Calculated properties

Q: What does PBEsol give for YLuF6 (space group P2/m)?
A: The shear modulus (Hill average) is 43.88 GPa, the Young's modulus (Hill average) is 112.8 GPa, the Poisson's ratio (Hill average) is 0.286, the longitudinal speed of sound in a polycrystal is 5.127 km/s and the transverse speed of sound in a polycrystal is 2.807 km/s.